Calculated properties

crystal  space group  system  theory  result
NiCo4  I4/m, No. 87  -  TM  density of states within about 0.4 eV of the Fermi energy 1.029 states/eV per atom; spin polarization near EF -69.40 %; largest atomic spin magnetic moment 1.734 Bohr magnetons
InAl5As6  P-31m, No. 162  -2% axial strain in the [1-100] direction  BEEF-vdW  density of states within about 0.4 eV of the Fermi energy 0.328 states/eV per atom; energy relative to the unstrained structure 1.441 meV atom⁻¹; stress along the uniaxial loading direction (positive for tension) -1.402 GPa
HfPt  P4/nmm  -  WC  density of states within about 0.4 eV of the Fermi energy 0.808 states/eV per atom
rock-salt aluminium antimonide  Fm-3m, No. 225  -  DFT-r2SCAN  density of states within about 0.4 eV of the Fermi energy 0.468 states/eV per atom; highest Γ-point phonon frequency of the simulation cell 202.6 cm⁻¹